DFT results

Task: estimate the HSE06 result for As on Si's site next to Zn on Si's site in diamond cubic Si (Fd-3m) (charge 0, spin 1/2, about Cs symmetry, nucleus: Si with 4 Si at 2.35 to 2.36 Å, 3.81 Å from the atom with the most spin, mean of 2 alike, the lower in isotropic coupling's size of 2 such) (remark: the isotropic part lacks core polarization).
Answer: weakest principal silicon-29 hyperfine coupling -2.79 MHz, ²⁹Si hyperfine parameter A_2 (principal values ordered by magnitude) -2.88 MHz and largest-magnitude principal component of A(²⁹Si) -10.4 MHz

Task: estimate the r2SCAN+rVV10 result for a 5-layer stack of MoS2 in AbA BcB AbA CaC AbA stacking (sites lettered from the bottom, anions in capitals) (remark: not checked against measurements).
Answer: CBM energy at the K point referenced to the top-surface vacuum level -4.442 eV, fraction of the CBM probability density in layer 1 from the bottom 0.00 %, fraction of the CBM probability density in layer 2 from the bottom 0.00 %, fraction of the CBM probability density in layer 3 from the bottom 0.00 %, fraction of the CBM probability density in layer 4 from the bottom 100 % and fraction of the CBM probability density in layer 5 from the bottom 0.00 %

Task: estimate the HSE06 result for Ti incorporated on the Sc sublattice in ScAl₇N₈ (Cm) (ordered compound, μ_i set to the pure elements) (remark: a hybrid suits this metal reservoir poorly; not checked against measurements).
Answer: formation energy (E_F = E_g/2) -0.13 eV, q minimizing the formation energy E_f(q) at E_F = E_g/2 above the VBM 1 e, formation energy (charge +1, Fermi level at VBM) -2.82 eV, formation energy (charge 0, Fermi level at VBM) 1.02 eV and formation energy (charge -1, Fermi level at VBM) 6.16 eV

Task: estimate the r2SCAN result for a Zn atom (neighbours O at 1.90, 1.91, 1.99 and 2.03 Å; nearest metal Zn at 2.86 Å; 4.37 Å from the defect) at an O vacancy holding two H (charge +1; as two H on metals; the missing O was bonded to 3 In and 1 Zn; nearest metals Zn at 1.7 Å, In at 2.3 Å, In at 2.3 Å, In at 2.5 Å and Zn at 3.0 Å) in amorphous InGaZnO4 (remark: a learned potential made the glass; the structure isn't a minimum in HSE06; the isotropic part lacks core polarization; this form is never the stable one in HSE06).
Answer: isotropic part of the ⁶⁷Zn hyperfine interaction 6.5 MHz, smallest-magnitude ⁶⁷Zn A-tensor principal component 5.3 MHz, ⁶⁷Zn hyperfine tensor eigenvalue of second-largest magnitude 5.7 MHz and principal value of A(⁶⁷Zn) with the largest magnitude 8.3 MHz